Simulation summary

hydroxylated (101) face of α-cristobalite SiO$_2$ with 4.9 OH nm⁻² present as single silanols, band of the O-C stretch of CH3 bonded to O (one mode per cell) at the reacting site after the step O-H* + SiMe3(OMe) → O-SiMe2(OMe)* + CH4, lateral cell size 1.6 nm²; GGA-PBEsol (remark: such values missed their lab check in r2SCAN+rVV10; the product may have lower forms); harmonic frequency 1050 cm^-1
hydroxylated m-HfO$_2$($\bar{1}$11) surface (OH coverage: 2.3 nm⁻² terminal, 2.3 nm⁻² bridging), band of the antisymmetric deformation of CH3 bonded to Al and Hf (the lower in wavenumber of 2 such; one mode per cell) at the reacting site after the step O-H* + AlMe3 → O-AlMe2* + CH4, lateral cell size 1.3 nm²; r²SCAN+rVV10 (remark: such values missed their lab check in r2SCAN+rVV10; the product may have lower forms); harmonic frequency 1398 cm^-1; vibrational wavenumber in the harmonic approximation with hydrogen exchanged for deuterium 1010 cm^-1
β-Si$_3$N$_4$(0001) with NH$_2$ and NH coverages of 6.0 and 6.0 nm⁻², band of the antisymmetric N-H stretch of hydrogen-bonded NH2 bonded to Ru and Si (one mode per cell) at the reacting site after the step Ru(chd)(CO)3 → Ru(chd)(CO)2* + CO (chd = 1,3-cyclohexadiene), lateral cell size 1.5 nm²; r²SCAN+rVV10 (remark: such values missed their lab check in r2SCAN+rVV10; the product may have lower forms); harmonic frequency 3480 cm^-1; vibrational wavenumber in the harmonic approximation with hydrogen exchanged for deuterium 2552 cm^-1
bare Ru(0001), band of the rock of CH3 bonded to C (the 3rd highest in wavenumber of 4 such; 2 modes per cell) at the reacting site after the step AlMe2(OiPr) → AlMe(OiPr)* + Me*, 1.0 nm² cell; rev-vdW-DF2 (remark: such values missed their lab check in r2SCAN+rVV10; the product may have lower forms); harmonic freq. (intensity-weighted avg.) 886 cm^-1
amorphous InGaZnO4 with 6.9 OH per nm², band of the umbrella of CH3 bonded to C (mixed with the wag of CH2 bonded to C and O; 3 modes per cell) at the reacting site after the step O-H* + Si(OEt)4 → O-Si(OEt)3* + EtOH, 1.2 nm² cell; GGA-PBEsol (remark: such values missed their lab check in r2SCAN+rVV10; one small patch, and a learned potential made the glass; the product may have lower forms); harmonic freq. (intensity-weighted avg.) 1337 cm^-1
GaN, P$_\text{N}$–Ge$_\text{Ga}$, charge +1, Cs symmetry, local vibrational mode: the 2nd highest of 3, in a phonon gap; HSE06 at r²SCAN's lattice (remark: its lab check passed, but had no case like this); harmonic vibrational frequency 468 cm^-1